DFT results

příbramite (CuSbSe2) in Pnma / PET-OMAD-S (machine-learned potential) / mean atomic volume: 23 Å3/atom
TaNbCrRu in P4mm, tetragonal / r²SCAN / mean atomic volume: 15 Å3/atom